crystal, system, method, remark, isotropic hyperfine coupling constant of ¹⁷⁷Hf [MHz], dipolar ¹⁷⁷Hf hyperfine coupling constant T (A∥ = a_iso + 2T) [MHz]
monoclinic hafnium(IV) oxide, "P_O, charge 0, spin 1/2, on the O site with 3 Hf at a mean 2.08 Å, about C1 symmetry, nucleus: Hf with 6 O at 2.03 to 2.24 Å and 1 P at 2.75 Å, 2.75 Å from the atom with the most spin", PBEsol on HSE06 geometries, this charge is never the stable one; the isotropic part lacks core polarization, 20.7, 2.86